1. amorphous Te₄₉Se₃₈Sb₁₃: r²SCAN dielectric constant κ (static) 21.664
2. HfTi2 (space group P-62m): r²SCAN number of interstitial electrons per formula unit 0.14
3. Ga₂Ba₄O₇ (space group P2₁/c, monoclinic), C-on-O substitution (CO), Wyckoff position 2a at (0, 0, 0), chemical potentials most favourable to the defect: r2SCAN with HSE06 band edges ΔE_f(q = +4) with the Fermi energy at the VBM -6.49 eV, ΔE_f(q = +3) with the Fermi energy at the VBM -3.91 eV, ΔE_f(q = +2) with the Fermi energy at the VBM -2.18 eV
4. GaS/BiTeBr vdW heterojunction: r2SCAN+rVV10 with HSE06 band edges conduction band discontinuity ΔE_c (positive if higher in GaS) 2.164 eV
5. MnNbHf (space group Imma, orthorhombic): r²SCAN (remark: With all its spins parallel, the crystal lies 39 meV per spin above this order in r2SCAN, which is far less than in the model. So its spins don't follow the model, and none of these values can be relied on) Neel temperature 361 K, mean-field transition temperature T_MF 507 K, asymptotic Curie temperature -333 K, magnon band width 117 meV, max. magnon speed 49 km/s, minimum spin-wave velocity 38 km/s
6. CuSnSbSe3 (space group P21/m): HSE06 with spin–orbit coupling thermoelectric power of the undoped crystal at 300 K with density-of-states scattering -78 μV K⁻¹
7. Bi₂Sn₃AuSr₃ (space group P6̄2m, hexagonal): r2SCAN+rVV10 electric field gradient V_zz at Au -4.84 ×10²¹ V/m², electric field gradient asymmetry η at the gold nucleus 0.00
8. LaYPtZn (space group Amm2): r²SCAN electric field gradient V_zz at Pt -26.8 ×10²¹ V/m², electric field gradient asymmetry η at the platinum nucleus 0.09
9. HfHgGeO₅ (space group C2/c, monoclinic): r²SCAN unsigned quadrupole coupling constant (QCC) of Hf 443 MHz, highest pure quadrupole resonance frequency of hafnium 87.4 MHz
10. amorphous Co81Sc12B7: r²SCAN (remark: a learned potential made the glass; the density missed its lab check) mean coordination by solid-angle shells 12.240, mean bond length by solid-angle shells 2.552 Å
11. TiNiIrGa (space group I-4m2), 193Ir Mössbauer spectrum: r²SCAN Ir Mössbauer ΔE_Q -1.27 mm/s, electric field gradient V_zz at Ir -8.22 ×10²¹ V/m², electric field gradient asymmetry η at the iridium nucleus 0.00
12. Cu2SiSeS2 (space group Imm2), Al on Si's site: HSE acceptor level (0/-) above E_v 0.06 eV, acceptor level (0/-) below E_c 1.21 eV
13. IrAlBr₆ (space group C2, monoclinic): r2SCAN+rVV10 1D u_rms(Al) at 0 K 0.053 angstrom, 1D u_rms(Ir) at 0 K 0.031 angstrom, 1D u_rms(Br) at 0 K 0.045 angstrom
14. Sr4BiAsO (space group I4mm), electrons: HSE06 with spin–orbit coupling largest ratio of power factor to scattering time at 300 K 3.7 ×10¹⁰ W/(m K² s), largest ratio of power factor to scattering time at 600 K 12 ×10¹⁰ W/(m K² s), largest ratio of power factor to scattering time at 900 K 24 ×10¹⁰ W/(m K² s)
15. IrRhLa₆ (space group P3̄1c, trigonal), 193Ir Mössbauer spectroscopy: r²SCAN Ir Mössbauer ΔE_Q 0.08 mm/s, electric field gradient V_zz at Ir 0.54 ×10²¹ V/m², electric field gradient asymmetry η at the iridium nucleus 0.00
16. AlIn₂As₃ (space group I4̄m2, tetragonal), As on the In site (AsIn): HSE double donor level (2+/+) above E_v 0.22 eV, double donor level (2+/+) below E_c 0.90 eV, donor level (+/0) above E_v 0.60 eV, donor level (+/0) below E_c 0.52 eV
17. Ir₅CrMo₂ (space group Amm2, orthorhombic): r2SCAN with spin–orbit coupling magnetocrystalline anisotropy energy per unit volume 1.01 MJ/m³, magnetic anisotropy ΔE 0.72 meV per magnetic atom
18. AuTe₂Cl (space group Cmcm, orthorhombic), positive charge carriers (holes): r2SCAN with spin–orbit coupling (remark: The undoped crystal's own electrons and holes change the coefficient by 10 μV/K or more up to 10²⁰ per cm³ at 300 K, up to 10²⁰ at 600 K and up to 10²⁰ at 900 K, and the second set's often at heavier doping and lower temperature too. Those values, of which some even have their sign reversed, hang on the overlap, and on giving electrons and holes the same relaxation time. r2SCAN can close a real gap. HSE06 gives these bands no gap) S at carrier concentration 1e+20 cm⁻³ and T = 300 K 8 μV K⁻¹
19. anti-Ruddlesden-Popper Ba4Sb2O (space group I4/mmm), electrons: r2SCAN with spin–orbit coupling (remark: The undoped crystal's own electrons and holes change the coefficient by 10 μV/K or more up to 10¹⁸ per cm³ at 900 K, and the second set's often at heavier doping and lower temperature too. Those values hang on the gap, and on giving electrons and holes the same relaxation time. r2SCAN usually makes a gap too narrow. HSE06 gives these bands a gap of 0.95 eV) maximum power factor divided by relaxation time at 900 K with a Seebeck coefficient magnitude of at least 100 μV/K 15 ×10¹⁰ W/(m K² s)
20. Fe₂CoRbCl₈ (space group P1̄, triclinic): HSE calculated band-gap energy 0.49 eV
21. Al₂AuHf (space group P4/mmm, tetragonal): r²SCAN unsigned quadrupole coupling constant (QCC) of Au 270 MHz, highest pure quadrupole resonance frequency of gold 135 MHz
22. MnRu5 (space group P-62m): r2SCAN with spin–orbit coupling magnetocrystalline anisotropy energy per unit volume 0.092 MJ/m³, magnetic anisotropy ΔE 0.046 meV per magnetic atom
23. InVHfC (space group P6₃mc, hexagonal): r2SCAN with spin–orbit coupling orbital moment per In atom (M ∥ c) -0.002 μB, In orbital moment for magnetization along the a axis -0.002 μB
24. SnAuMgSc (space group Pmmm, orthorhombic): r²SCAN electric field gradient V_zz at Au 7.87 ×10²¹ V/m², electric field gradient asymmetry η at the gold nucleus 0.05, unsigned quadrupole coupling constant (QCC) of Au 104 MHz, highest pure quadrupole resonance frequency of gold 52.0 MHz
25. CuPtNi₂ (space group I4̄m2, tetragonal): r2SCAN with spin–orbit coupling magnetocrystalline anisotropy energy per unit volume 0.51 MJ/m³, magnetic anisotropy ΔE 0.077 meV per magnetic atom, anisotropy field 2.9 T, magnetic hardness parameter 1.82, theoretical (BH)_max 38 kJ/m³
26. Al2GeO4F2 (space group Pnma): r²SCAN m_pol (holes) 10 m0
27. P-3c1 Mg4Ta2O9(0001) on R-3m Bi2GeTe4(0001): r2SCAN+rVV10 with HSE06 band edges (remark: this method missed its lab check) conduction band discontinuity ΔE_c (positive if higher in Mg₄Ta₂O₉) 5.01 eV
28. GaIr₂Zr₂ (space group C2/c, monoclinic), 193Ir Mössbauer spectroscopy: r²SCAN Ir Mössbauer ΔE_Q 5.65 mm/s, electric field gradient V_zz at Ir 32.7 ×10²¹ V/m², electric field gradient asymmetry η at the iridium nucleus 0.88
29. AuRbTe (space group Pmma, orthorhombic), 197Au Mössbauer spectroscopy: r2SCAN+rVV10 Au Mössbauer ΔE_Q -4.60 mm/s, electric field gradient V_zz at Au -41.8 ×10²¹ V/m², electric field gradient asymmetry η at the gold nucleus 0.47
30. Cu₂CaO₃ (space group Pmmn, orthorhombic): r2SCAN shifted to the HSE06 gap Abbe number V_d 9.0
31. Pt₄MgGe₂ (space group P4₂/mnm, tetragonal): r²SCAN electric field gradient V_zz at Pt -10.4 ×10²¹ V/m², electric field gradient asymmetry η at the platinum nucleus 0.15
32. YRu2Ge2 (space group I4/mmm), neutral Ge vacancy, Ge-rich: r²SCAN ΔE_f 3.94 eV